Computed values

compound  symmetry  method  result
Zr4Ni3Ir  Pmm2, #25  DFT (r2SCAN)  total DOS at the Fermi energy calculated with SOC 0.67 per eV per atom; cohesive energy with SOC 5.89 eV/atom
Ba2CuGa3Sn4  P-4m2, #115  DFT (r2SCAN)  total DOS at the Fermi energy calculated with SOC 0.33 per eV per atom
Ni4AuGa3  P4/mmm  DFT (r2SCAN)  total DOS at the Fermi energy calculated with SOC 0.54 per eV per atom
KLa4Te5  Immm  r²SCAN+rVV10  total DOS at the Fermi energy calculated with SOC 0.45 per eV per atom
BaSr2SbN  P4/mmm  r²SCAN+rVV10  total DOS at the Fermi energy calculated with SOC 0.02 per eV per atom
Y6Sn2TeSe3  C2/m  r²SCAN+rVV10  total DOS at the Fermi energy calculated with SOC 0.30 per eV per atom
BaAu  Pm-3m, #221  DFT (r2SCAN)  total DOS at the Fermi energy calculated with SOC 0.78 per eV per atom
Mg14ZnSb  Amm2, #38  DFT (r2SCAN)  total DOS at the Fermi energy calculated with SOC 0.36 per eV per atom
La2RhIr3Sn4  P-4m2, #115  DFT (r2SCAN)  total DOS at the Fermi energy calculated with SOC 0.57 per eV per atom
In2GeTe4  I-42m, #121  r²SCAN+rVV10  total DOS at the Fermi energy calculated with SOC 0.02 per eV per atom
NiMn2Te6  P-31m, #162  r²SCAN+rVV10  total DOS at the Fermi energy calculated with SOC 0.37 per eV per atom
La3Au4Al7  C2/m  DFT (r2SCAN)  total DOS at the Fermi energy calculated with SOC 0.37 per eV per atom
Ir8In  I4/mmm  DFT (r2SCAN)  total DOS at the Fermi energy calculated with SOC 1.04 per eV per atom
Ba3Ge2Sb2  Immm, #71  r²SCAN+rVV10  total DOS at the Fermi energy calculated with SOC 0.44 per eV per atom
BaIrIn3  I4mm, #107  DFT (r2SCAN)  total DOS at the Fermi energy calculated with SOC 0.62 per eV per atom
NiPtGe2  Pmc2_1, #26  DFT (r2SCAN)  total DOS at the Fermi energy calculated with SOC 0.27 per eV per atom